First-principles data

Formula, Space group, System, Functional, Remark, Result
the gas-phase reaction Sn(NH2)(NMe2)3 → Sn(NMe2)3 + NH2, -, -, a collision-limit estimate on PBE0-D3(BJ), not checked against measurements, log10 of an upper bound on the high-pressure rate constant in s⁻¹ (200 °C) -11.8; log10 of an upper bound on the high-pressure rate constant in s⁻¹ (300 °C) -6.6; log10 of an upper bound on the high-pressure rate constant in s⁻¹ (400 °C) -2.9
CH2CC adsorbed on Al-terminated RuAl(100), -, -, optB88-vdW//rev-vdW-DF2, the same calculation in rev-vdW-DF2 missed its lab check, formation energy (against CH4(g) and H2(g)) 4.11 eV
orthorhombic Hf0.5Zr0.5O2 between TiN(111) electrodes, -, "model's 6 Ti atoms bonded to three N, one O and one Zr in the electrode in a stack", PBEsol on r2SCAN geometries, atoms' shifts narrowly missed their lab check; one small model of the interface; the stack's own moments are left out, mean initial-state Ti 2p binding-energy shift (relative to the mean line inside the electrode) -0.57 eV; lowest initial-state Ti 2p binding-energy shift (relative to the mean line inside the electrode) -0.69 eV; highest initial-state Ti 2p binding-energy shift (relative to the mean line inside the electrode) -0.31 eV
intermediate in the aqueous cleavage of the Si-N bond of Si(OH)3-NH2 (a cluster model of silicon nitride) by H3PO4 with H3O⁺, -, "3 further explicit waters, etchant at 1 mol/L, its parts already together, associative path; at this point: adduct", B3LYP-D4/C-PCM, -, Si-N distance (bond to the leaving group) 1.947 Å
SiClOH* → SiOH* + Cl* on the Si-terminated tetragonal MoSi2(112) surface, -, -, rev-vdW-DF2, -, Si-Cl distance in the transition state (breaking bond) 2.35 Å; magnitude of the transition state's imaginary frequency (rigid slab) 84 cm-1; net Bader charge on the adsorbate in the transition state -0.29 e; zero-point correction to the forward barrier -0.03 eV
"single In atom on free-standing ML h-BN with an B-rich 5-7 tilt grain boundary (B-B bonds, misorientation 21.8°)", -, -, r2SCAN+rVV10, not checked against measurements, barrier to pass through the sheet from where it lands (from above) 6.92 eV; barrier to pass through the sheet from where it lands (from below) 6.81 eV
gaseous InH2(NHMe), -, name: dihydrido(methylamido)indium, ωB97M-V without VV10//ωB97X-D3(BJ), not checked against measurements, mean static electronic polarizability 9.21 Å³
amorphous In-Ga-Zn oxide (In:Ga:Zn = 5:1:6), -, "O atom (bonded to 2 In and 2 Zn; 2.83 Å from the defect) at an O vacancy (charge 0; the missing O was bonded to 1 In, 1 Ga and 2 Zn; nearest metals Ga at 1.7 Å, In at 1.8 Å, Zn at 1.9 Å, Zn at 2.8 Å and Zn at 2.9 Å)", DFT (r2SCAN), not checked against measurements; a learned potential made the glass; with the core hole its sign may differ, initial-state O 1s binding-energy shift (relative to its element's mean in the defect-free film) -0.35 eV; initial-state O 1s binding-energy shift (relative to the same atom without the defect) -0.01 eV
3C-silicon carbide, F-43m, "Ni substitutional on Si, lowest-energy configuration for each charge state", DD-r2SCAN, not checked against measurements, "relaxation volume (charge 0) 1.9 Å³; slope of the formation energy with tensile biaxial strain in the (001) plane (charge 0) -37 meV/%; slope of the formation energy with tensile strain under uniaxial stress along [110] (charge 0, minimum over orientations) -43 meV/%; slope of the formation energy with tensile strain under uniaxial stress along [110] (charge 0, maximum over orientations) 3 meV/%"
"TiN (100) surface, bare before adsorption, with 22.4 × 10¹⁴ F atoms/cm² adsorbed", -, "removal of one surface atom as TiF(g), in-plane supercell area: 0.71 nm2", RPBE//r2SCAN+rVV10, "not checked against measurements; a rebuilt layer, which a real surface needn't reach; an upper bound; the slab may be too thin", "removal energy (at the easiest site found, with any ligands taken from the surface) 7.14 eV"
the gas-phase dissociative ionization e⁻ + W(O)Me → WO⁺ + CH3 + 2 e⁻, -, -, ωB97M-V//ωB97X-D3(BJ), not checked against measurements, thermochemical threshold energy at 0 K 10.74 eV
gas-phase reaction Si(CH3)3(N(CH3)2) + Si(NH2)4 → Si(CH3)3(NHSi(NH2)3) + HN(CH3)2, -, second reactant: a molecular model of an amino group; surface modeled: silicon nitride, r2SCAN-D4//ωB97X-D3(BJ), not checked against measurements, reaction enthalpy at 298 K -14.3 kJ/mol